First-principles data

beta-quartz SiO₂ | DFT (LDA) | theoretical band gap 5.5 eV; vs lab value: SiO2 (quartz, P3121): band gap 9.0 eV (approximate)
NbMoS4 [Cm], sheet, 2 layers | rVV10 | work function 6.2 eV
tetragonal InLiO [P4/mmm], neutral vacant Li site, 24-atom host supercell, chemical potentials taken from the elemental phases | DFT-PBEsol | formation energy 3.1 eV
monoclinic Al₃Ga₃As₄Sb₂ [Cm], (010) face, 12.5-Å-thick slab | DFT (r2SCAN) | surface energy 0.8 J/m2
tetragonal ZrSiO₄ [I4̄m2], (100) face, 7.4-Å-thick slab | RPBE | ionization energy 5.6 eV
monoclinic TaMoAs₂I₂ [Cm], nanosheet, 1L | PBE+D3(BJ) (remark: doubtful) | density of states within about 0.2 eV of the Fermi level 0.396 states/eV per atom
tetragonal Zn₄Se₂TeS [I4̄2m], (100) face, 8.5-Å-thick slab | HSE06@PBE | theoretical band gap 1.2 eV
In₄Te₂SeS, nanosheet | LAK (remark: doubtful: it includes the strain energy of another functional's geometry) | formation energy -0.6 eV/atom
orthorhombic TaW [Cmmm], (010) face, 11.6-Å-thick slab | DFT (r2SCAN) | surface energy 2.9 J/m2
β-Ti₃Au [Pm3̄n], Ag-on-Au substitution, with 25% silver | DFT (r2SCAN) | lattice constant a 5.095 Å | mean distance from the doped site to its 12 nearest neighbours 2.860 Å | change in volume per atom 0.439 %
orthorhombic Zr₂PbSi [Pmn2₁] | DFT-PBE | theoretical band gap 0.0 eV
orthorhombic ZrTiO₄ [Pnc2] | DFT-PBE | volume 12 Å³/atom